Crystal, Space group, Case, Functional, Remark, Result
Cd5SSe4, I-4, "(100) surface, 9.5 Å film", HSE06, -, surface energy 0.62 J/m2
AgPSe, Pnma, -, PBEsol, -, elastic Debye temperature 206.6 K
ordered Sn₀.₁₂₅Ge₀.₈₇₅, C2/m, "Bi at the Sn position, 1 out of 4", PBEsol, -, density of states within about 0.4 eV of the Fermi level 0.160 states/eV per atom
Ba4RhO6, I4/mmm, "neutral O vacancy (next to 1 Rh), 33-atom cell, from the pure elements", PBEsol, -, formation energy 2.86 eV
monoclinic Na₃FeF₆, -, "Mn at the Fe position, 1 out of 4", PBEsol, -, net spin moment of the cell 19 μB; largest spin moment on one atom 4.036 μB
ZnGePAs, Cc, -, v2-sregTM, doubtful, electron effective mass 0.22 m_e
MnS₂O₆F₂, P3̄, "neutral interstitial Cu, 33-atom simulation cell", r²SCAN+rVV10, doubtful, net spin moment of the cell 16 μB
Ga8P3As5, Cm, "Se substituting for P (site 3 of 3), 1 in 6", LDA, doubtful: it includes the strain energy of another functional's geometry, substitution energy 0.54 eV
Bi₂Si₂O₇, C2/m, "In at the Si position, 1 out of 6", LDA, doubtful: it includes the strain energy of another functional's geometry, substitution energy 6.15 eV
Sb2AsS2, C2/m, "In substituting for Sb (3-fold site), 1 in 12", LDA, doubtful: it includes the strain energy of another functional's geometry, substitution energy 0.39 eV
TiMo, Pm-3m, -, RPA@PBEsol, doubtful: it includes the strain energy of another functional's geometry, energy of mixing from Mo and Ti in the Im-3m structure -42.11 meV/atom
ordered Mg₀.₂Cd₀.₈Se, -, "(010) film, approx. thickness: 9 Å, orientation: {110} (parent cubic basis), substitution: S for outermost Se", PBEsol+D3, -, electron affinity 4.37 eV
Nb₂Co₃Cu, R3̄m, "neutral Co vacancy, 24-site supercell, all Δμ = 0 relative to the elemental phases", r2SCAN, "doubtful: the cells may be in different spin or electronic states, so their differences needn't come from the stated change", formation energy 0.22 eV
(100) Cr₅Co surface, Cmmm, film 5.9 angstroms in thickness, PBEsol, doubtful, magnetic moment 0.34 μB/atom
BaAg2Bi2, Cmme, -, PBEsol, -, lattice constant c 11.97 Å
Ga₃AsSb₂, Pmm2, "neutral interstitial Li, 24-atom simulation cell", BEEF-vdW, -, calculated gap between filled and empty levels 0.000 eV
(100) ErAgTe₂ surface, P4̄2₁m, film 3.5 angstroms in thickness, HSE06, doubtful, electron affinity 4.22 eV
(010) NbCuSn surface, Pnma, film 3.9 angstroms in thickness, optB88-vdW, -, calculated band gap 0.00 eV
CaI₂, R3̄m, "Te at the I position, 1 out of 24", BEEF-vdW, "doubtful: differences from other cells or methods may come from unequal k-meshes, smearings or other settings", largest spin moment on one atom 0.394 μB
Zr₂RuPd, P4/mmm, -, WC, -, calculated band gap 0.00 eV
InSn₃Te₄, P4/mmm, -, HSE06, -, density of states within about 0.4 eV of the Fermi level 0.208 states/eV per atom
(110) MgHg₂SSe₂ surface, Cmc2₁, film 12.6 angstroms in thickness, PBEsol, -, surface energy 0.33 J/m2
BaIrGe, P2₁3, -, r²SCAN+D3(BJ)-ATM, -, density of states within about 0.4 eV of the Fermi level 0.580 states/eV per atom
BaCa₄Te₂Se₃, Cm, -, r2SCAN, doubtful, electron effective mass 0.40 m_e
Mg₃Cd₃S₄Te₂, Cm, "neutral Te vacancy (next to 3 Cd and 1 Mg), 36-site supercell, all Δμ = 0 relative to the elemental phases", MS0, doubtful: it includes the strain energy of another functional's geometry, formation energy 1.74 eV
Re₃P₄, P1̄, "neutral P vacancy (next to 5 Re), 35-atom simulation cell", r2SCAN, -, mean outward shift of the defect site's first shell of neighbours 0.057 Å; largest shift of a host atom 0.111 Å
Sn2Ge3SeTe4, R3m, -, PET-OMAD-S (machine-learned potential), -, formation energy -0.20 eV/atom
Ba₈Te₄PS₁₅, Cm, -, PBEsol, -, largest spin moment on one atom 0.291 μB
In5As3Sb2, C2/m, "neutral H interstitial, 30-atom cell", LDA, -, density of states within about 0.4 eV of the Fermi level 0.500 states/eV per atom
ZrRuPdGa, I4̄m2, "neutral antisite Ru on the Pd sublattice, 32-atom simulation cell", HSE06, -, density of states within about 0.4 eV of the Fermi level 0.275 states/eV per atom
Ga₇AsSb₆, Imm2, "Sn at the Sb position (site 3 of 3), 1 out of 12", PBEsol, -, substitution energy 0.56 eV
InAl₅As₃Sb₃, P3m1, -, r²SCAN0, -, calculated widest gap near the Fermi level 1.903 eV; calculated gap between filled and empty levels 1.903 eV